Simulation summary

compound	symmetry	case	method	remark	result
Pd2Al3	P-3m1, no. 164	unsupported (10-10) film with a thickness of 1.9 nm, made, thickness 16 atomic layers, two Al-terminated surfaces, T = 300 K, I ∥ [1-210]	DFT-r2SCAN	not checked against measurements	ballistic conductance per width 11.3 G₀/nm; ballistic conductance per cross-sectional area 0.462 ×10¹⁵ S/m²; ratio to the bulk's ballistic conductance per area 0.858; ratio to the bulk's conductivity (at the same constant relaxation time) 0.743
RuSi	Pm-3m, no. 221	unsupported (110) film with a thickness of 1.44 nm, made, 7 atomic layers thick, [001] transport direction, T = 300 K	PBEsol + non-self-consistent spin-orbit coupling on rescaled r2SCAN geometries	not checked against measurements	ballistic conductance per width 12.5 G₀/nm; ballistic conductance per cross-sectional area 0.670 ×10¹⁵ S/m²; ratio to the bulk's ballistic conductance per area 1.53; ratio to the bulk's conductivity (at the same constant relaxation time) 1.07
WSi2	I4/mmm, no. 139	unsupported (110) film with a thickness of 1.14 nm, made, 5 layers of atoms, upper face decorated with ordered chlorine adatoms (5.6 nm⁻²), J ∥ [1-1-1], T = 300 K	RPBE on rescaled r2SCAN geometries	not checked against measurements	ballistic conductance per width (Fermi level shifted by -0.2 eV) 6.08 G₀/nm; ballistic conductance per width (Fermi level shifted by -0.1 eV) 6.81 G₀/nm; ballistic conductance per width (Fermi level shifted by +0.1 eV) 6.40 G₀/nm; ballistic conductance per width (Fermi level shifted by +0.2 eV) 5.52 G₀/nm
TiSi2	Fddd, no. 70	unsupported (001) film with a thickness of 1.07 nm, made, axes a, b, c in increasing length, film of 5 atomic layers with an ordered Cl adsorbate layer of 5.1 atoms per nm² on top, conduction along [100] at 300 K	PBEsol on rescaled r2SCAN geometries	not checked against measurements	ballistic conductance per width (Fermi level shifted by -0.2 eV) 6.91 G₀/nm; ballistic conductance per width (Fermi level shifted by -0.1 eV) 6.02 G₀/nm; ballistic conductance per width (Fermi level shifted by +0.1 eV) 5.58 G₀/nm; ballistic conductance per width (Fermi level shifted by +0.2 eV) 6.60 G₀/nm
HfSi2	Cmcm, no. 63	unsupported (010) film with a thickness of 1.7 nm, made, 11-atomic-layer slab, both surfaces Si-terminated, unrelaxed spacing of 2.10 Å to the subsurface Hf layer, T = 300 K, transport along [100]	PBEsol on rescaled r2SCAN geometries	not checked against measurements	ballistic conductance per width (Fermi level shifted by -0.2 eV) 13.0 G₀/nm; ballistic conductance per width (Fermi level shifted by -0.1 eV) 12.6 G₀/nm; ballistic conductance per width (Fermi level shifted by +0.1 eV) 11.5 G₀/nm; ballistic conductance per width (Fermi level shifted by +0.2 eV) 11.3 G₀/nm
TaP	I4_1md, no. 109	unsupported (001) film with a thickness of 1.14 nm, made, 8 atomic layers thick, inequivalent surfaces, Ta-terminated top covered by an ordered oxygen overlayer at 9 atoms nm⁻², T = 300 K, current ∥ the more conductive in-plane ⟨100⟩ axis	RPBE on rescaled r2SCAN geometries	not checked against measurements	ballistic conductance per width 4.48 G₀/nm; ballistic conductance per cross-sectional area 0.303 ×10¹⁵ S/m²; ratio to the bulk's ballistic conductance per area 6.00; ratio to the bulk's conductivity (at the same constant relaxation time) 5.52
NbP	I4_1md, no. 109	unsupported (100) film with a thickness of 0.67 nm, made, 4 layers of atoms, upper face decorated with ordered oxygen adatoms (2.6 nm⁻²), J ∥ [010], T = 300 K	DFT-r2SCAN	not checked against measurements; magnetic here, unlike the bulk, perhaps spuriously; functionals differ widely on its moments	ballistic conductance per width 2.20 G₀/nm; ballistic conductance per cross-sectional area 0.255 ×10¹⁵ S/m²; ratio to the bulk's ballistic conductance per area 4.22; ratio to the bulk's conductivity (at the same constant relaxation time) 2.02; share of the ballistic conductance in the majority spin channel 51 %; ratio to the clean film's ballistic conductance (along the same crystal direction) 0.538
W2N	I4_1/amd, no. 141	unsupported (001) film with a thickness of 0.79 nm, made, 12 atomic layers, both faces W-terminated and cut 0.14 Å above the next N layer, T = 300 K, current along the less conductive in-plane <100> axis	DFT-r2SCAN	not checked against measurements	ballistic conductance per width (Fermi level shifted by -0.2 eV) 6.70 G₀/nm; ballistic conductance per width (Fermi level shifted by -0.1 eV) 6.13 G₀/nm; ballistic conductance per width (Fermi level shifted by +0.1 eV) 3.96 G₀/nm; ballistic conductance per width (Fermi level shifted by +0.2 eV) 4.58 G₀/nm
Mo3Si	Pm-3n	free-standing 1.41 nm thick (100) film, 11 atomic layers, both faces Mo/Si-terminated, 300 K, current along the more conductive in-plane <100> axis	PBEsol + non-self-consistent spin-orbit coupling on rescaled r2SCAN geometries	not checked against measurements	ballistic conductance per width 12.9 G₀/nm; ballistic conductance per cross-sectional area 0.714 ×10¹⁵ S/m²; ratio to the bulk's ballistic conductance per area 0.888; ratio to the bulk's conductivity (at the same constant relaxation time) 0.538
Rh	Fm-3m	free-standing 3.95 nm thick (111) film, 18 atomic layers, 300 K, current along [1-21]	PBEsol + non-self-consistent spin-orbit coupling on rescaled r2SCAN geometries	not checked against measurements; functionals differ widely on its moments	ballistic conductance per width 90.5 G₀/nm; ballistic conductance per cross-sectional area 1.79 ×10¹⁵ S/m²; ratio to the bulk's ballistic conductance per area 0.784; ratio to the bulk's conductivity (at the same constant relaxation time) 0.667
CoSi	P2_13, no. 198	unsupported (111) film with a thickness of 0.76 nm, made, non-symmetric slab of 12 atomic layers, top terminated by Co at 0.71 Å above the next Si plane, ordered F adsorbate layer at 3 atoms/nm² on that face, 300 K, conduction along [10-1]	DFT-r2SCAN	not checked against measurements; magnetic here, unlike the bulk, perhaps spuriously; functionals differ widely on its moments	ballistic conductance per width (Fermi level shifted by -0.2 eV) 1.35 G₀/nm; ballistic conductance per width (Fermi level shifted by -0.1 eV) 1.16 G₀/nm; ballistic conductance per width (Fermi level shifted by +0.1 eV) 2.26 G₀/nm; ballistic conductance per width (Fermi level shifted by +0.2 eV) 2.97 G₀/nm
ScAl	Pm-3m, no. 221	unsupported (110) film with a thickness of 1.91 nm, made, 8 atomic layers thick, [001] transport direction, T = 300 K	RPBE on rescaled r2SCAN geometries	not checked against measurements	ballistic conductance per width (Fermi level shifted by -0.2 eV) 8.65 G₀/nm; ballistic conductance per width (Fermi level shifted by -0.1 eV) 9.18 G₀/nm; ballistic conductance per width (Fermi level shifted by +0.1 eV) 9.82 G₀/nm; ballistic conductance per width (Fermi level shifted by +0.2 eV) 10.3 G₀/nm